With TASK, we obtain for trigonal intermetallic Ir3PtCo2 (space group P3m1, #156) a total magnetic moment per atom of 0.7 μB per atom.
With PET-OMat-S (machine-learned potential), we obtain for orthorhombic nickel palladium silicide (Ni2Pd2Si) (space group Cmmm, #65) (3 + 3 superlattice) an E_form of -0.3 eV atom⁻¹.
Calculations on Al2SSe2 (space group I41md) with r2SCAN meta-GGA yield an E_form of -1.1 eV atom⁻¹.
With HSE06 hybrid DFT, we obtain for MgZnC (space group P4/mmm) (2 + 2 superlattice) a volumetric mass density of 4.574 g/cc, a mean distance to the closest neighbouring atom of 2.283 angstrom, a cell parameter a of 3.744 angstrom, a unit-cell edge length c of 10.54 angstrom, a mean Mg–neighbor distance (4 nearest neighbors) of 2.296 angstrom and a mean Zn–neighbor distance (4 nearest neighbors) of 2.281 angstrom.